Simulation summary

V_O + H near the interface of a-SiO<sub>2</sub> on a-InGaZnO<sub>4</sub> (model 2), 3.2 Å from interface 1 on the amorphous InGaZnO<sub>4</sub> side; hybrid DFT (HSE06) (remark: one site in one model; one charge is only metastable; the passivant doesn't stay bonded at the defect; includes a wider rearrangement of the stack; an unsure charge correction; this method missed its lab check); thermodynamic charge-state transition energy (+3/+2) measured from the valence band top of amorphous InGaZnO<sub>4</sub> 4.01 eV
missing O atom near the interface of amorphous Al<sub>2</sub>O<sub>3</sub> with amorphous InGaZnO<sub>4</sub>, 1.2 Å deep in the a-Al<sub>2</sub>O<sub>3</sub> layer measured from interface 1, bonded to 2 Al and 1 Ga; TASK (remark: one site in one model; a metastable level in HSE06; includes a wider rearrangement of the stack; not converged with the cell's size; the same calculation in HSE06 missed its lab check); thermodynamic charge-state transition energy (+1/0) measured from the valence band top of amorphous InGaZnO<sub>4</sub> 1.67 eV